## tetragonal BaCaIr2N2 (P-4m2, #115)
r2SCAN results
wavelength of the dip in reflectivity: 540 nm
reflectance at the local minimum of the reflection spectrum: 37 %

## NaTl2AsI6 (R3)
r2SCAN+rVV10 results
theoretical VBM–CBM gap: 2.1 eV

## orthorhombic Au5Sb (Cmmm, #65)
r2SCAN results
bare plasma frequency ωpl: 6.09 eV
rms band velocity at the Fermi level: 9.21 ×10⁵ m/s
ρ0λ product: 12.9 ×10⁻¹⁶ Ω m²
ωp,min: 5.51 eV
ħω_p (max): 6.76 eV
ρλ product along the best axis: 10.6 ×10⁻¹⁶ Ω m²

## rhombohedral BaCaPdZn (R3m, #160)
r2SCAN+rVV10 results
remark: metallic, and in good metals electrons carry most of the heat
K/G: 2.87
longitudinal wave velocity: 2.91 km s⁻¹
transverse sound velocity: 1.42 km s⁻¹
Debye-averaged speed of sound: 1.59 km s⁻¹
Debye temperature θD: 149 K
κ_min: 0.31 W/(m K)

## tetragonal RbMnBi (P4/nmm, #129)
r2SCAN+rVV10 results
bulk modulus K: 23 GPa

## orthorhombic Mg6Zn2In (Immm, #71)
r2SCAN results
bare plasma frequency ωpl: 5.58 eV
rms band velocity at the Fermi level: 8.53 ×10⁵ m/s
ρ0λ product: 14.4 ×10⁻¹⁶ Ω m²
ωp,min: 5.31 eV
ħω_p (max): 5.72 eV
ρλ product along the best axis: 13.6 ×10⁻¹⁶ Ω m²

## orthorhombic YNb2Ru5B2 (Cmmm, #65)
r2SCAN results
principal EFG component Vzz at the Y site: 11.7 ×10²¹ V/m²
(Vxx − Vyy)/Vzz at the Y site: 0.32

## monoclinic YbThGe2O7 (C2, #5)
r2SCAN results
wavelength of the dip in reflectivity: 570 nm
reflectance at the local minimum of the reflection spectrum: 6 %